Calculated properties

crystal & space group & theory & remark & magnetic moment per atom [μB/atom] \\
\hline
tetragonal Al$_5$Ni$_{29}$P$_5$ & P4mm, No. 99 & r2SCAN & the magnetic order is undecided & 0.10 \\